Calculated properties

a bilayer of boron phosphide on MoSSe (Se-Mo-S from the bottom) sliding from AbA Bc to AbA Ca stacking, sites lettered from the bottom, anions in capitals, strained to a common lattice by optB86b-vdW (remark: not checked against measurements; only one of the two stackings is stable, so it can't switch) -> change in the electrostatic potential step (vacuum above minus below) -4.9 mV, switchable 2D polarization (half the magnitude of the change in the vertical dipole per area) 0.022 pC/m